When the band of the antisymmetric C-H stretch of CH3 bonded to Si (6 modes per cell) at the reacting site after the step O-H* + SiMe3(NMe2) → O-SiMe3* + HNMe2 on dried amorphous SiO2 surface exposing strained silicon atoms and bearing 1.4 free OH groups per square nanometer (cell covering 1.5 square nanometres) is calculated with r²SCAN+rVV10 (remark: such values missed their lab check in r2SCAN+rVV10; one small patch, and a learned potential made the glass; the product may have lower forms), the lower end of the band's harmonic frequency range is 3089 1/cm and the harmonic wavenumber of the highest mode in the band is 3112 1/cm.
We ran rev-vdW-DF2 on the elementary step CHNH* + * → CH* + NH* on Ru(10-11) and found that its C–N distance in the transition state, breaking bond is 1.72 angstrom, its ν_imag of the transition state (magnitude, slab frozen) is 536 1/cm, its total net Bader charge of the adsorbed species in the TS geometry is -0.80 e and its ΔZPE‡ (forward) is -0.07 eV.
When an In atom (bonded to 5 O; to 6 O without the defect; 2.61 Å from the defect) at an O vacancy holding one H (charge +1; as H on metal; the missing O was bonded to 2 In, 1 Ga and 1 Zn; nearest metals Zn at 2.1 Å, Ga at 2.2 Å, In at 2.6 Å, In at 2.7 Å and Ga at 3.3 Å) in a-InGaZnO4 at a low density of 4.75 g/cm³ is calculated with LAK on r²SCAN geometries (remark: such values missed their lab check, which had only other elements; a learned potential made the glass; the sign means little, as η is near 1), the quadrupole coupling constant C_Q of ¹¹⁵In is 216 MHz.
When an In atom (bonded to 4 O and 2 H; to 5 O without the defect; 1.91 Å from the defect) at an O vacancy holding two H (charge 0; as two H on metals; the missing O was bonded to 3 In; nearest metals In at 1.9 Å, In at 2.1 Å, In at 2.1 Å, In at 3.7 Å and In at 3.7 Å) in amorphous ternary oxide containing indium and gallium in a mole ratio of 3 to 1 is calculated with LAK on r²SCAN geometries (remark: such values missed their lab check, which had only other elements; a learned potential made the glass), the quadrupole coupling constant C_Q of ¹¹⁵In is -275 MHz.
When a foreign W atom on the (110) crystal face of molybdenum (Mo) (Im-3m) (unreconstructed vicinal (5 4 -1) surface, steps along [1-11], terrace width 11.5 Å, one W per 8.1 Å of step length, W adatom attached to the step) is calculated with PBEsol, the z − z(unrelaxed step edge) is -0.32 angstrom, the in-plane offset Δx from the unrelaxed step edge in the step-down direction is 2.43 angstrom and the d_min(W-Mo) is 2.39 angstrom.
When adsorbed atomic S on (2×1) Si(100) in which every dimer has one OH at one end and one H at the other, the OH ends all on the same side of the row (adsorbate density 0.85 nm^-2) is calculated with ωB97M-V//r²SCAN+rVV10 (remark: not checked against measurements; a bond of the surface opens), the Ead (negative values indicate attraction to the surface) is -4.62 eV.
When C6* chain scission to 2 CCC* over Si-terminated CoSi2(111) (chain-C6: a chain of bare carbon atoms) is calculated with harmonic transition-state theory on optB88-vdW//rev-vdW-DF2 (remark: the same calculation in rev-vdW-DF2 missed its lab check on barriers; the surface itself rearranges; a much lower path may exist), the log10 k_fwd (s⁻¹) at 200 °C is -7.6, the log10 k_fwd (s⁻¹) at 300 °C is -3.8, the log10 k_fwd (s⁻¹) at 400 °C is -1.1 and the base-10 logarithm of the per-site reverse rate constant in s⁻¹ at 300 °C and unit coverages is 6.3.
When the gas-phase dissociative ionization e⁻ + C2H3F → CHF=CH⁺ (rearranged) + H + 2 e⁻ (parent molecule: fluoroethylene) is calculated with CCSD(T)//ωB97X-D3(BJ), the reaction threshold energy from thermochemistry at 0 K is 13.61 eV.
When HfO2 in the tetragonal P42/nmc structure with Al replacing 12.5% of the cations, charge-balanced by vacancies on 3.12% of the O sites (epitaxial constraint: polar phase (001), biaxial strain -2%, orientation of lowest energy for this phase, 1 SQS, Hf28Al4O62) is calculated with LDA (remark: not checked against measurements; the tetragonal cell is distorted, and is tetragonal only on average), the average ion-clamped dielectric constant ε∞ is 4.88.
When gaseous CrO2I2 (name: diiododioxochromium) is calculated with r²SCAN-D4//ωB97X-D3(BJ) (remark: not checked against measurements; the double hybrid and the other functionals disagree; probably a little low, as the bonds to iodine come out too short), the EA_vert is 3.08 eV and the anion VDE is 3.67 eV.
When an isolated neutral Cd–Cs atom pair (lowest potential curve found, separated-atom asymptote set to zero) is calculated with scalar-relativistic ωB97M-V (remark: not checked against measurements), the pair potential V(r) at r = 1.4 Å is 59.12 eV, the pair potential V(r) at r = 1.5 Å is 41.36 eV, the pair potential V(r) at r = 1.6 Å is 29.34 eV, the pair potential V(r) at r = 1.8 Å is 15.32 eV, the pair potential V(r) at r = 2 Å is 8.401 eV and the pair potential V(r) at r = 2.2 Å is 4.810 eV.
When niobium at the coincidence-lattice interface of copper (111) with the (0001) face of β-phase Si3N4 (A = 0.50 nm² per solute, coincidence lattice of 9:1 surface meshes, azimuthal rotation 0°, Si3N4 strained by -0.3% and -0.3%) is calculated with PBEsol (remark: the same calculation in r2SCAN missed its lab check; an idealized interface, with no sites tried inside the Si3N4; the conductor would break within itself first; the fracture surfaces are metastable), the solute-induced change in the work of separation per solute atom in the Rice-Wang model, solute on the Cu side after fracture (negative = embrittling) is 0.47 eV.
We ran HSE06 on r²SCAN geometries on an O atom (bonded to 2 In and 1 Zn at 1.87 to 2.14 Å) in amorphous InGaZnO_x (In/Ga/Zn molar ratio 4/2/3) (quenched, defect-free, sample ID 3) (remark: such values missed their lab check; a learned potential made the glass) and found that its ¹⁷O quadrupole coupling C_Q (eQV_zz/h) is 5.82 MHz.
When ZrCl4 adsorbed on aminated monoclinic HfO2(001), with 3.8 bridging NH2 and 3.8 bridging OH per nm² (coverage 0.95 per nm², intact) is calculated with r²SCAN+rVV10 (remark: the surface is metastable, as it has a lower form), the adsorbate net charge from Bader analysis is -0.14 e and the adsorbate-induced shift of the vacuum level is 1.42 eV.
We ran transition-state theory on optB88-vdW//r²SCAN+rVV10 on the reaction C7H5O2* + H* → PhCOOH at a full inhibitor layer of benzoic acid (bound by PhCOOH + NH2* → C7H5O2* + NH3; 4.3 per nm²) on amorphous Si3N4 surface with 4.3 NH2 nm⁻² and 4.3 NH nm⁻² (cell footprint 1.16 nm²) (remark: r2SCAN+rVV10 missed its lab check on layers' densities and losses; its edge-sharing tetrahedra may be unusually reactive; one patch of a glass that a learned potential made; other bonds change too; the saddle may be that of another motion; the slab has a lower form) and found that its log10 of the reverse rate constant in s⁻¹ at 250 °C is 12.1.
We ran r2SCAN on the 11 non-hydroxyl O atoms (those within 4 Å of the defect) at interstitial H (charge -1; as a hydroxyl; nearest metals Ga at 2.5 Å, Ga at 2.6 Å, Ga at 2.6 Å, Ga at 2.6 Å and In at 2.6 Å) in amorphous InGaZnO_x (In/Ga/Zn molar ratio 1/2/1) (remark: not checked against measurements; a learned potential made the glass; metals trap two of the electrons, and in HSE06 such forms are almost never as stable as charge +1; without the cell's charged background, about 0.2 eV higher per unit of positive charge) and found that its average initial-state O 1s core-level binding energy shift relative to the same atoms in the defect-free structure is -0.08 eV.